Simulation summary

crystal, space group, case, method, result
Al20 B41 Be1 Lu1, P-6, -, DFT-r2SCAN, D_calc 3.56 g/cc; E_coh 5.36 eV/atom; DOS at EF 0.117 per eV per atom
defect chalcopyrite CdAl2Se4, -, neutral V_Cd, DFT-r2SCAN, net magnetic moment of the vacancy supercell relative to the pristine supercell 2 Bohr magnetons
Al2 C3 Cd4 Nb4 Ti2, P-3m1, -, r²SCAN+rVV10, net magnetization 0.00 μ_B/atom
B2 N4 Sr3, Pm-3m, -, DFT-HSE06, computed bandgap energy 3.04 eV